DFT results

HfCr2N (Cmmm) / PBEsol+SOC / average DOS within approximately ±0.2 eV of the Fermi level 0.955 states/eV per atom
NbW₈ (I4/mmm), -1.5% biaxial strain in the (001) plane / OFR2 / average DOS within approximately ±0.2 eV of the Fermi level 0.391 states/eV per atom
Sr₆AlInO₂ (Fm3̄m) / GGA-PBEsol / average DOS within approximately ±0.2 eV of the Fermi level 0.986 states/eV per atom
PtSn4-type IrSn₄, -2% uniaxial strain along [001] / GGA-PBEsol (remark: doubtful) / average DOS within approximately ±0.2 eV of the Fermi level 0.386 states/eV per atom / energy relative to the unstrained structure 3.864 meV/atom
PtPdNi₂SiGe₃ (Pm) / r²SCAN / average DOS within approximately ±0.2 eV of the Fermi level 0.315 states/eV per atom
Sc2Ti2MoAl3 (I-4m2) / r2SCAN+rVV10 / average DOS within approximately ±0.2 eV of the Fermi level 0.572 states/eV per atom
CaCrRh2 (P4/mmm), at 3 GPa / OFR2 / average DOS within approximately ±0.2 eV of the Fermi level 0.647 states/eV per atom / mean Fermi velocity ⟨v_F⟩ 3.704 10⁵ m/s / spin polarisation of the electronic states near the Fermi level 28.76 % / maximum site-projected spin moment 2.148 μB
VMnAl₂ (P4/mmm), -3% biaxial strain in the (001) plane / DFT-LDA / average DOS within approximately ±0.2 eV of the Fermi level 0.759 states/eV per atom / mean Fermi velocity ⟨v_F⟩ 2.909 10⁵ m/s / spin polarisation of the electronic states near the Fermi level 6.01 % / maximum site-projected spin moment 2.150 μB / spin-orbit-induced magnetic anisotropy energy (positive for an easy axis) 0.051 meV/atom / volumetric magnetocrystalline anisotropy K_mc (positive for easy axis, negative for easy plane) 0.637 MJ/m³
Ru2RhAgAl6 (Amm2) / r2SCAN+rVV10 / average DOS within approximately ±0.2 eV of the Fermi level 0.294 states/eV per atom
VS₂ (P6̄m2) / DFT-LDA / average DOS within approximately ±0.2 eV of the Fermi level 0.951 states/eV per atom / spin polarisation of the electronic states near the Fermi level -3.13 % / maximum site-projected spin moment 0.153 μB
LuIn₂ (P6/mmm) / WC / average DOS within approximately ±0.2 eV of the Fermi level 0.404 states/eV per atom / mean Fermi velocity ⟨v_F⟩ 6.232 10⁵ m/s
Ti₂ZnN (P6₃/mmc), +3.38% shear strain between [0001] and [11-20] / DFT-LDA / average DOS within approximately ±0.2 eV of the Fermi level 0.571 states/eV per atom
tetragonal rutile VO₂, +1.5% uniaxial strain along [110] / BEEF-vdW / average DOS within approximately ±0.2 eV of the Fermi level 0.515 states/eV per atom / spin polarisation of the electronic states near the Fermi level 98.54 % / maximum site-projected spin moment 1.083 μB
CoPt₂ (I4/mmm), on the lattice of CoCu2 / LDA (VWN) / average DOS within approximately ±0.2 eV of the Fermi level 1.044 states/eV per atom / mean Fermi velocity ⟨v_F⟩ 4.436 10⁵ m/s / spin polarisation of the electronic states near the Fermi level -4.54 % / maximum site-projected spin moment 1.399 μB
ZrW3 (Immm) / MS0 / average DOS within approximately ±0.2 eV of the Fermi level 0.650 states/eV per atom / mean Fermi velocity ⟨v_F⟩ 5.317 10⁵ m/s
NbSnPtTe₆ (R3), +2% biaxial strain in the (0001) plane / optB88-vdW / average DOS within approximately ±0.2 eV of the Fermi level 0.458 states/eV per atom